Simulation summary

We ran r²SCAN on C3 Ti2 V1 (Immm, orthorhombic) and found that its formation energy is -0.8 eV per atom.
We ran r²SCAN on Pd2 Si2 Y1 (I4/mmm, tetragonal) and found that its volume is 17 Å³ per atom.
We ran r2SCAN+U on O4 Se1 V1 (P2₁/c, monoclinic) (remark: the magnetic order is undecided) and found that its magnetic moment is 0.2 μB per atom.
When Br1 C1 Gd2 N3 (Cmmm, orthorhombic) is calculated with r²SCAN (remark: the magnetic order is undecided), the magnetic moment is 0.0 μB per atom.
When the Au2 Pt7(2-1-11) surface (P-31m, trigonal) is calculated with r2SCAN+rVV10, the work function is 5.7 eV.
We ran r²SCAN on Cd2 S4 Si1 (I-4, tetragonal) (temperature: 300) and found that its lattice thermal conductivity along c at 300 K by the Boltzmann equation in r2SCAN is 3.67 W/(m K).
We ran Boltzmann equation in r2SCAN on K1 Sb1 Zn1 (P6₃/mmc, hexagonal) and found that its share of the lattice thermal conductivity that is tunnelling between modes at 300 K by the Boltzmann equation in r2SCAN is 1.91 %, its ratio of the best direction's lattice thermal conductivity to the worst's at 300 K by the Boltzmann equation in r2SCAN is 4.16, its lattice thermal conductivity in r2SCAN at 300 K in the worst direction is 0.93 W/(m K), its mean width of the phonons, as a share of their frequency, at 300 K by the Boltzmann equation in r2SCAN is 2.38 % and its mean lattice thermal conductivity at 300 K by the Boltzmann equation in r2SCAN is 2.89 W/(m K).
When B2 Os1 W2 (Pnnm, orthorhombic) is calculated with r2SCAN, intrinsic part, bands filled at 300 K, the spin Hall conductivity in r2SCAN with the spin along its own flow is 356 ħ/e S/cm and the spin Hall conductivity in r2SCAN is -277 ħ/e S/cm.
We ran r²SCAN on Ag1 Al2 Cu1 Se4 (I-4, tetragonal) and found that its density is 4.87 g/cm³, its energy above competing phases is 11 meV/atom and its cohesive energy is 3.74 eV/atom.
When Li1 Nb2 O5 (Cmcm, orthorhombic) is calculated with PBEsol+U, the electronic permittivity is 5.28, the lowest optical vibration at Γ is 60 cm⁻¹ and the highest vibration at Γ, with the longitudinal shift is 866 cm⁻¹.
When N2 O3 Zr3 (Cmcm, orthorhombic) is calculated with r2SCAN+rVV10 with independent particles and HSE06's gap, the Abbe number is 25.1, the spread of the onset of absorption between polarisations is 0.53 eV, the electronic permittivity by independent particles is 4.96, the limiting solar efficiency of a film 500 nm thick is 0.0 % and the absorption coefficient at 589 nm is 0.00 per μm.
When Cd1 Te3 Zn2 (Imm2, orthorhombic) is calculated with HSEsol, the calculated least direct gap is 1.90 eV, the calculated band gap with spin-orbit coupling is 1.60 eV, the density is 5.81 g/cm³ and the energy above competing phases is 5 meV/atom.
When Cu3 Fe4 O12 Sm1 (Im-3, cubic) is calculated with r2SCAN+U (remark: 4f moments left out), the largest atomic moment is 3.90 μB, the magnetisation is 0.00 T and the lead of parallel spins over the best other order is -195 meV per magnetic atom.
When Ga1 In1 Mg1 O4 (P4₁22, tetragonal) is calculated with r2SCANh, the static dielectric constant is 9.
We ran r²SCAN on Be1 S4 Zn3 (I-42m, tetragonal) and found that its bulk modulus is 83 GPa.
When K2 Te3 (Cmc2₁, orthorhombic) is calculated with r²SCAN, the electronic permittivity by r2SCAN is 10.63.